{"compound": "2H-WSe2", "space_group": "P63/mmc", "system": "Pt on W's site", "method": "HSE06", "remark": "a charge may not be stable", "lowest thermodynamically stable charge state [e]": -2}
{"compound": "amorphous indium zinc oxide with an atomic In:Zn ratio of 1:3", "system": "O atom (bonded to 1 In and 3 Zn; 2.49 Å from the defect) at interstitial H (charge -1; as H on metal; nearest metals Zn at 1.6 Å, Zn at 1.8 Å, In at 2.2 Å, Zn at 2.6 Å and Zn at 3.4 Å)", "method": "r²SCAN", "remark": "such values missed their lab check; a learned potential made the glass; usually not the lowest form at this charge; includes a lasting rearrangement of the glass", "¹⁷O QCC (C_Q) [MHz]": 2.78, "ηQ": 0.69}
{"compound": "the gas-phase dissociative ionization e⁻ + SnCl2(NH2) → SnCl2⁺ + NH2 + 2 e⁻", "method": "B2GP-PLYP-D3(BJ)//ωB97X-D3(BJ)", "remark": "not checked against measurements", "reaction threshold energy from thermochemistry at 0 K [eV]": 11.15}
{"compound": "alpha-quartz SiO2", "space_group": "P3221", "system": "C on Si's site next to F on O's site, charge +1, C1 symmetry, local vibrational mode: the highest of 4", "method": "PBEsol at r2SCAN's lattice", "remark": "its lab check passed, but had no case like this", "harmonic frequency ω [cm⁻¹]": 1518}